bare Cu(100), surface Cu atom (bonded to 8 Cu, and to C of the adsorbate; 0.1 Å above the adsorbate-free surface's top heavy atom) beside intact adsorbed pyridine, coverage 0.99 per nm²
functional: r2SCAN on r2SCAN+rVV10 geometries
Bader charge of Cu (ground state): 0.09 e
Bader charge of Cu (with the core hole, counting its charge): 0.56 e

OH-terminated amorphous SiO2 (4.1 OH nm⁻²), full inhibitor layer of pivalic acid (bound by tBuCOOH + OH* → C5H9O2* + H2O), inhibitor coverage 2.8 nm⁻² (molecules), 1.45 nm² cell
functional: HSE06-D3(BJ)//r2SCAN+rVV10
remark: r2SCAN+rVV10 missed its lab check on layers' densities and losses; one patch of a glass that a learned potential made; the slab has a lower form
mean reaction energy per molecule: -0.06 eV
reaction energy of putting back the most weakly held molecule: 0.00 eV

amorphous InGaZnO4 of low density (4.75 g/cm³), O atom (neighbours Zn at 1.86 Å (which has 3 O), Zn at 1.93 Å (4 O), In at 2.05 Å (5 O)), defect-free, quenched sample 1, 1 eV broadening, energy scale calibrated to ZnO's measured peak
functional: LAK with a full core hole on r2SCAN geometries
remark: such values missed their lab check; a learned potential made the glass
onset of the O K-edge absorption (where the cross-section reaches 0.25 Mb): 531.41 eV
centroid of the O K-edge absorption (over 528 to 548 eV): 538.30 eV
peak energy of the O K-edge absorption (1st of 3 peaks): 533.2 eV
peak energy of the O K-edge absorption (2nd of 3 peaks): 536.0 eV
peak energy of the O K-edge absorption (3rd of 3 peaks): 542.2 eV

parallel-stacked heterobilayer of PtSe2 on HfS2 switched from AbC AbC to AbC BcA by interlayer sliding, bottom-up stacking notation, uppercase anions, strained into a commensurate 1×1 cell
functional: r2SCAN+rVV10
remark: not checked against measurements
lattice constant: 3.657 Å
biaxial strain of the HfS2 layer: 0.82 %
biaxial strain of the PtSe2 layer: -0.82 %
change in the electrostatic potential step (vacuum above minus below): 58.3 mV
switchable 2D polarization (half the magnitude of the change in the vertical dipole per area): 0.258 pC/m
interlayer binding energy (in AbC AbC stacking): 17.76 meV/Å²

B- and P-doped silica glass with B:P:Si = 3:2:14 (simulated as Si28B6P4O75), reaction B-O + NH3 → B-NH2 + H-O of one molecule with one B-O bond, at one 1.37 Å bond picked for a low transition state, with the attacked B bonded to 3 O, and the leaving O to 1 B and 1 Si at an angle of 144° to the bond, in the product
functional: r2SCAN+rVV10
remark: the glass is a bond-switching model
Bader charge of the attacked B: 2.38 e
Bader charge of the leaving O: -1.49 e
Bader charge of the molecule's N: -1.63 e
Bader charge of the transferred H: 0.64 e

clean TiC(100), MoO2Cl2 adsorbed, slab cell with a surface area of 1.21 nm²
functional: r2SCAN+rVV10
change in the cell's dipole moment on adsorption (positive if its positive end points outward): -0.49 e Å
change in work function on adsorption: 0.75 eV
zero-point correction to the adsorption energy: 0.06 eV
harmonic entropy of adsorption (250 °C, 1 bar): -219 J/(mol K)

antiparallel bilayer SnSe2 sliding from AbC AcB to AbC BaC stacking, at 2 GPa vertical pressure, sites listed from the bottom up, capitals for anions
functional: rev-vdW-DF2
remark: not checked against measurements; sensitive to the choice of valence shells
sliding barrier: 50.04 meV per unit cell
sliding barrier per area: 3.922 meV/Å²
peak interlayer shear stress: 884 MPa

MoCl5/Mo(110)
functional: rev-vdW-DF2
remark: this method missed its lab check; some starts fell apart, so it may be short-lived
adsorption energy (negative if bound): -6.33 eV
formation energy (against Mo(s), HCl(g) and H2(g)): -7.00 eV

the coincidence interface of Cu(111) with O-terminated α-Al2O3(0001), matched at 13:4 surface cells, rotated by 13.9°, Al2O3 strained by -4.2% and -4.2%
functional: RPBE
remark: not checked against measurements; an idealized interface; the partner is strained, as a thick film wouldn't be; the bare oxygen-rich face may have a lower form; its electronic or magnetic state is unsure
work of cleaving inside the Cu, leaving its interfacial layer attached: 2.32 J/m²

bond-breaking step that turns adsorbed AlH2I into adsorbed AlH2 plus iodine adatom on Al/Rh-terminated RhAl(110)
functional: harmonic transition-state theory on rev-vdW-DF2
remark: this method missed its lab check on barriers; the barrier may be far too high, as the path may not begin at the reactant's lowest pose; the saddle is mainly another motion than the bond's breaking
log10 of the backward rate constant in s⁻¹ (300 °C, per site at unit coverages): 5.0
log10 of the reaction probability per collision from the gas (300 °C): 0.0

Si2ON2 (Cmc21), Cd on Si's site, with the pure elements as reservoirs
functional: rev-vdW-DF2 with HSE06 band edges
remark: not converged with the cell's size; not checked against measurements
formation energy with Fermi level in mid gap: 5.99 eV
most stable charge with Fermi level in mid gap: -2 e

AlF on γ-phase TiAl(110) with Al termination, lateral cell area: 1.37 nm²
functional: RPBE//rev-vdW-DF2
remark: not checked against measurements; at best metastable in rev-vdW-DF2; lies above a mixture of thinner and denser layers in rev-vdW-DF2
mean adsorption energy per adsorbate (negative if bound) (11.0 per nm²): -1.56 eV

aqueous [SnCl2(OH)4]²⁻, octahedral, singlet
functional: B3LYP-D4/C-PCM with no outer waters
highest harmonic wavenumber: 3803 cm-1

SiMe3Cl adsorbed on Si(100)-(2×1), with one NH2 and one H on each dimer, and every NH2 on the same side of the row, intact molecule, surface coverage 0.85 nm^-2
functional: HSE06-D3//r2SCAN+rVV10
remark: not checked against measurements
adsorption energy (negative if bound): -0.51 eV

bixbyite In2O3 (Ia-3), Cu migration by the interstitial mechanism, path: the lowest for long-range travel, charge +1
functional: GGA-PBEsol
remark: not checked against measurements
migration barrier: 0.36 eV
migration volume (positive if pressure raises the barrier): -0.6 Å³
slope of the migration barrier with tensile biaxial strain in the (001) plane (minimum over orientations): -3 meV/%
slope of the migration barrier with tensile biaxial strain in the (001) plane (maximum over orientations): 21 meV/%
slope of the migration barrier with tensile strain under uniaxial stress along [110] (minimum over orientations): -19 meV/%
slope of the migration barrier with tensile strain under uniaxial stress along [110] (maximum over orientations): 33 meV/%

fluorinated α-Al2O3(0001), with 15.3 F per nm², reaction AlCl* + 2 F* → Al vacancy + AlF2Cl(g) at a top Al atom (originally bonded to 3 O and 3 F), 1.37 nm² cell
functional: r2SCAN+rVV10
remark: not checked against measurements
desorption energy of the etch product: 3.92 eV

the aqueous reaction H2O2 + GeCl(OH)3 → HCl + Ge(OH)3(OOH), undissociated molecules at 1 mol/L in pure water, no explicit solvent
functional: ωB97M-V/SMD//B3LYP-D4
remark: checked against only a few measurements
Gibbs energy of reaction at 25 °C: 47.7 kJ/mol
electronic energy of reaction: 51.6 kJ/mol

gaseous tris(tert-butyl)aluminium (Al(tBu)3), C atom (bonded to 3 H and C; one of 9 alike), free molecule
functional: r2SCAN ΔSCF on r2SCAN+rVV10 geometries
remark: its lab check passed, but lacked some of these elements
core-level C 1s binding energy (from the vacuum level, calibrated to one measured line): 290.04 eV
core-level C 1s binding-energy shift (relative to C bonded to 4 H in gaseous CH4): -0.80 eV
initial-state part of the C 1s shift (relative to C bonded to 4 H in gaseous CH4): 0.18 eV
final-state (screening) part of the C 1s shift (relative to C bonded to 4 H in gaseous CH4): -0.98 eV

β-Si3N4 (0001) surface with NH2 and NH densities of 6.0 and 6.0 nm⁻², respectively, reaction N-H* + N-SiH2(NHtBu)* → (N)2SiH2* + tBuNH2 (later ligand exchange; following N-H* + SiH2(NHtBu)2 → N-SiH2(NHtBu)* + tBuNH2; the grafted Si is bonded to one NH of the surface), lateral cell area of 1.50 nm²
functional: HSE06-D3(BJ)//r2SCAN+rVV10
remark: not checked against measurements
reaction energy (to the separated products): 0.61 eV
reaction energy (to the adsorbed products, before desorption): 0.28 eV
desorption energy of the gaseous product: 0.32 eV

a-InGaZnO (In:Ga:Zn = 5:1:3), O atom (bonded to 3 In and 1 Zn; 2.58 Å from the defect) at interstitial H (charge -1; as a hydroxyl; nearest metals Zn at 2.4 Å, Zn at 2.5 Å, In at 2.5 Å, In at 2.9 Å and In at 3.3 Å)
functional: r²SCAN
remark: such values missed their lab check; a learned potential made the glass; it may ionize in a larger cell; metals trap two of the electrons, and in HSE06 such forms are almost never as stable as charge +1; includes a lasting rearrangement of the glass
quadrupole coupling C_Q of ¹⁷O: -1.50 MHz
field-gradient asymmetry η: 0.28

tungsten carbide (WC) (P-6m2), WC-type phase, stretched in the [10-10] direction under uniaxial stress conditions
functional: r²SCAN
remark: not checked against measurements
engineering tensile strain at the peak stress: 22.5 %

monoclinic hafnium oxide, hafnium monovacancy, net spin moment: 1 μB for charge +1, 0 μB for charge 0
functional: DD-r2SCAN
remark: the same atoms are lower as another defect; the carrier changes its orbital on the way; such barriers missed their lab check, and real ones can be far lower
classical capture barrier from the configuration-coordinate curves (electron capture at charge +1): 2.27 eV

TiN(111) ending in a complete oxygen layer at the would-be nitrogen sites, with every third O atom bonded to H, reaction O-H* + Ru(EtCp)2 → O-Ru(EtCp)* + EtCpH (Ru(EtCp)2 = bis(ethylcyclopentadienyl)ruthenium), slab cell with a surface area of 0.93 nm²
functional: optB88-vdW//r2SCAN+rVV10
remark: r2SCAN+rVV10 missed its lab check on barriers; a higher saddle may lie on the way; crowded by its periodic images; the path was followed in a higher electronic state; the saddle covers only part of the step
activation barrier (from the adsorbed state): 2.00 eV
transition-state energy (relative to the separated reactants): 0.56 eV

3C-silicon carbide, interstitial carbon, 3C polytype, charge +1, spin 1/2, about D2 symmetry, nucleus: Si with 4 C at 1.88 to 1.90 Å, 3.49 Å from the atom with the most spin, mean of 4 alike
functional: r2SCAN on HSE06 geometries
net spin on the atom (in its Voronoi cell): 0.000 electrons